Computed values

## non-crystalline Ga-Zn oxide of metal composition Ga:Zn = 1:2, O atom (neighbours Zn at 1.90 Å (which has 3 O), Zn at 1.97 Å (4 O), Ga at 2.07 Å (4 O), Zn at 2.11 Å (4 O); 2.58 Å from the defect) at an O vacancy (charge +1; the missing O was bonded to 1 Ga and 3 Zn; nearest metals Ga at 2.0 Å, Zn at 2.1 Å, Zn at 2.3 Å, Zn at 2.4 Å and Zn at 3.5 Å)
LAK on r²SCAN geometries results
remark: a learned potential made the glass; this form is never the stable one in HSE06
site-projected s spin magnetisation (PAW sphere): 0.010 electrons
α minus β p-electron population in the atom's PAW sphere: 0.048 electrons